DFT results

InSnSe [R-3m], orbitals: In Se Sn by r²SCAN+rVV10 -> depth of a free layer's highest filled level below the vacuum's 4.74 eV, step in the vacuum level across a free layer 0.00 eV, computed excess of a free layer's band gap over the crystal's 0.00 eV, net moment of a free layer 0 μB per nm², exfoliation energy 17.0 meV/Å²